{"formula": "tetragonal HgMn", "sg": "P4/mmm", "case": "on the lattice of PdHg", "xc": "PBEsol", "longitudinal wave velocity of the polycrystalline aggregate [km/s]": 3.269, "v_t (polycrystal) [km/s]": 1.613, "Debye characteristic temperature from elastic data [K]": 209.4}